We ran r2SCAN meta-GGA on V in fcc Rh at the Σ = 11 symmetric tilt boundary, GB plane (113), rotation axis [1-10] (solute on the Rh site 1.3 Å away from the interface plane, boundary area of 0.84 nm² per solute atom) (remark: this method missed its lab check) and found that its segregation energy from a substitutional site in bulk Rh (negative if bound) is -0.04 eV.